{"compound": "2×1-reconstructed clean Si(001) surface at +1.5% biaxial in-plane strain", "system": "reaction Si2H6(g) → SiH3* + SiH3* (dissociative adsorption; the two halves go to the two atoms of one dimer) at whichever two nearby dimer atoms give the lowest path (bare Si and bare Si), 2.44 nm² supercell", "method": "r²SCAN+rVV10", "smaller of the two new Si–Si bond distances in the product structure [Å]": 2.34, "Si–Si interatomic distance in the product geometry, longer of the two new bonds [Å]": 2.34}